{"compound": "defect complex of an oxygen vacancy and an added hydrogen atom near the a-Al2O3/a-SiO2 heterointerface", "system": "1.2 Å into the amorphous Al2O3 from interface 1", "method": "HISS", "remark": "one site in one model; a metastable level in HSE06; the glass itself may hold the carrier; the same calculation in HSE06 missed its lab check", "E(+1/0) − EV, with EV of amorphous Al2O3 [eV]": 5.91}